DFT results

atomic N adsorbed on graphite(0001), coverage 0.77 per nm² by r²SCAN+rVV10 → shortest N_ads–C_surf bond distance 1.46 Å
BCl3 adsorbed on GaAs(100)-(2×2), ending in As dimers with one H each, coverage 0.78 per nm², intact by ωB97M-V//r²SCAN+rVV10 (remark: not checked against measurements) → E_ads (negative for stable adsorption) -0.80 eV
bond scission in Rh(CH2CHCH2)(CO)2* to give Rh(CO)2* and CH2CHCH2* on Rh(111) with a pre-existing CO adlayer of density 7.9 nm⁻², 1.01 nm² cell by r²SCAN+rVV10//rev-vdW-DF2 (remark: the same calculation in rev-vdW-DF2 missed its lab check on clean surfaces' barriers; the barrier may be too high, as the path starts above the reactants' lowest state; the energy of spin polarization is rev-vdW-DF2's; the layer rearranges into a higher form than its reference, and a lower one may exist; a lower path may have been missed; the slab's lower magnetic state isn't used) → forward barrier Ea,fwd, referenced to the adsorbed reactant 2.62 eV, Ea,app (from the gas-phase reactant) -0.21 eV
(101)-oriented alpha-cristobalite SiO2 with 4.9 Q3 Si-OH surface sites per nm², band of the symmetric Ir-C stretch of CH bonded to two C and Ir (one mode per cell) at the reacting site after the step O-H* + Ir(MeCp)(chd) → O-Ir(chd)* + MeCpH (chd = 1,3-cyclohexadiene), 1.6 nm² cell by rev-vdW-DF2 (remark: not checked against measurements; the product may have lower forms) → infrared intensity per cell for polarization perpendicular to the surface 3.2 km/mol
amorphous In-Zn oxide (In:Zn = 1:5), Zn atom (bonded to 4 O at 1.92 to 2.09 Å), defect-free, quenched sample 5 by r²SCAN (remark: such values missed their lab check; a learned potential made the glass) → ⁶⁷Zn quadrupolar coupling constant C_Q 25.7 MHz, ηQ 0.56
reaction MoF6(g) + 21/2 SiH2I2(g) → MoSi2(s) + 3/2 SiF4(g) + 7 SiHI3(g) + 7 H2(g) by RPBE//rev-vdW-DF2 (remark: this method missed its lab check, putting depositions too far uphill) → electronic contribution to the reaction energy -6.98 eV, ΔrG at 200 °C, pi = 1 bar for every gas -8.62 eV, ΔrG at 300 °C, pi = 1 bar for every gas -8.92 eV, ΔrG at 400 °C, pi = 1 bar for every gas -9.25 eV
the reaction (CH3)2NNH2* → N(CH3)2* + NH2* on Mo(110) precovered with 10.7 NH per nm², 1.12 nm² cell by harmonic transition-state theory on RPBE//rev-vdW-DF2 (remark: any barrier to entering the layer is left out; may be too fast, as any rise to the separated fragments isn't counted; further bonds break past the saddle) → base-10 logarithm of the reaction probability per incident gas molecule at 300 °C, if not blocked by the layer -14.0
bare Co(0001), ordered monolayer of the phosphonic acid C7H9O3P (R-PO(OH)2 → RPO3H* + ½ H2, R = benzyl), 3.17 molecules per nm², 1 per cell by r²SCAN+rVV10 on rev-vdW-DF2 geometries (remark: not checked against measurements; uncertain by about 0.2 μB) → adsorption-induced change in the spin magnetic moment of the ferromagnetic slab 0.5 μB per molecule